We ran r²SCANh on triclinic Bi4Ge5O17BF in P1 and found that its formation energy from the elements is -1.76 eV/atom. When CsGaSb4 in Pnma is calculated with r²SCAN, the formation energy from the elements is -0.35 eV/atom. We ran HSE06 on MgIn2Ti(BO3)4 in P-1 and found that its formation energy from the elements is -2.45 eV/atom. When rhombohedral Pt4K2H in R3m is calculated with r²SCAN, the formation energy from the elements is -0.27 eV/atom. When orthorhombic SnRh2Te in Pmn21 is calculated with r²SCAN+rVV10, the formation energy from the elements is -0.46 eV/atom. When cubic CuLiTe in F-43m is calculated with r²SCAN+rVV10, the formation energy from the elements is -0.54 eV/atom. We ran r²SCAN+rVV10 on tetragonal ZnCdBa2Te4 in I-42m and found that its formation energy from the elements is -1.27 eV/atom. We ran r²SCAN on tetragonal IrNi in I41/amd and found that its formation energy from the elements is -0.02 eV/atom. When NaCaSbTe3 in Cm is calculated with r²SCAN+rVV10, the formation energy from the elements is -0.97 eV/atom. When triclinic Bi2Al31Sb15As16 in P1 is calculated with HSEsol, the formation energy from the elements is -0.37 eV/atom. When orthorhombic InLaN2 in Pna21 is calculated with HSE06, the formation energy from the elements is -0.63 eV/atom. When Ba2CoMoO6 in Fm-3m is calculated with r²SCAN+U, the formation energy from the elements is -2.50 eV/atom. We ran r²SCAN on monoclinic GeAs2O7 in P21/c and found that its formation energy from the elements is -1.34 eV/atom. We ran vdW-DF-cx on rhombohedral Pb2Hf2C in R-3m and found that its formation energy from the elements is -0.47 eV/atom. When orthorhombic ordered Cd0.5Zn0.5O in Pmc21 is calculated with HSE06, the formation energy from the elements is -1.27 eV/atom. When orthorhombic Al2Ba2Se5 in Pbca is calculated with r²SCAN+rVV10, the formation energy from the elements is -1.72 eV/atom. When tetragonal Nb6Ba4O13 in I4/mmm is calculated with r²SCAN, the formation energy from the elements is -2.88 eV/atom. When rhombohedral HfLi2N2 in R-3m is calculated with r²SCAN, the formation energy from the elements is -1.31 eV/atom. When tetragonal Mn4BBi2 in I4/m is calculated with r²SCAN, the formation energy from the elements is -0.01 eV/atom. We ran r²SCAN on tetragonal Ni15WTa4 in I4/m and found that its formation energy from the elements is -0.28 eV/atom. When rhombohedral In3ScS6 in R3 is calculated with r²SCAN, the formation energy from the elements is -1.09 eV/atom. We ran r²SCAN on orthorhombic CoFe2Si3 in Cmmm and found that its formation energy from the elements is -0.27 eV/atom. When ZrVN in P4/nmm is calculated with r²SCAN, the formation energy from the elements is -1.36 eV/atom. We ran r²SCAN on tetragonal Ba4NaSiS4 in I-4 and found that its formation energy from the elements is -1.91 eV/atom. We ran HSE06 on orthorhombic La3SbO7 in Cmcm and found that its formation energy from the elements is -2.99 eV/atom. When monoclinic W3Hf5O19 in C2 is calculated with r²SCAN, the formation energy from the elements is -3.10 eV/atom. When tetragonal Al5BeIr8K2Ge2 in I4/mmm is calculated with r²SCAN+rVV10, the formation energy from the elements is -0.69 eV/atom. When NaCrF6 in P42/mcm is calculated with r²SCAN+U+rVV10, the formation energy from the elements is -2.54 eV/atom. We ran r²SCAN on Rh2Ir3 in I4/mmm and found that its formation energy from the elements is -0.02 eV/atom. When Bi2OF4 in Cmcm is calculated with r²SCAN+rVV10, the formation energy from the elements is -2.26 eV/atom. When wurtzite CuI in P63mc is calculated with r²SCAN+rVV10, the formation energy from the elements is -0.17 eV/atom. Measurements on CuI (F-43m) find a formation enthalpy of -67.8 kJ/mol (298.15 K). We ran r²SCAN on rhombohedral V2B2C in R-3m and found that its formation energy from the elements is -0.64 eV/atom.